Task: estimate the vdW-DF-cx result for cadmium ferrite (space group #74) (in the unit cell of MgFe2O4).
Answer: mean density of states in a window of roughly ±0.4 eV centred on E_F 0.272 states/eV per atom, spin polarization near the Fermi level 28.72 % and largest single-site spin moment (m_max) 3.513 μ_B

Q: What does r2SCAN give for Ta4Nb7 (space group #2)?
A: The mean density of states in a window of roughly ±0.4 eV centred on E_F is 1.358 states/eV per atom.

Q: What does optB88-vdW give for Au12In3Sn (space group #123)?
A: The mean density of states in a window of roughly ±0.4 eV centred on E_F is 0.347 states/eV per atom.

Task: estimate the r2SCAN result for Sc6As4TeS (space group #12).
Answer: mean density of states in a window of roughly ±0.4 eV centred on E_F 0.347 states/eV per atom

Task: estimate the r2SCAN result for ZrRu2Si3 (space group #139).
Answer: mean density of states in a window of roughly ±0.4 eV centred on E_F 0.616 states/eV per atom

Task: estimate the LAK result for Mo2InGaO8 (space group Imm2) (at 5 GPa).
Answer: mean density of states in a window of roughly ±0.4 eV centred on E_F 0.202 states/eV per atom, spin polarization near the Fermi level 92.14 % and largest single-site spin moment (m_max) 1.274 μ_B

Q: What does PBEsol give for MgSc5Mn3Ni3 (space group #44)?
A: The mean density of states in a window of roughly ±0.4 eV centred on E_F is 1.257 states/eV per atom, the spin polarization near the Fermi level is -51.38 % and the largest single-site spin moment (m_max) is 2.976 μ_B.

Q: What does r2SCAN+rVV10 give for VZr4S6Se4 (space group P3m1)?
A: The mean density of states in a window of roughly ±0.4 eV centred on E_F is 0.195 states/eV per atom, the spin polarization near the Fermi level is 67.76 % and the largest single-site spin moment (m_max) is 1.523 μ_B.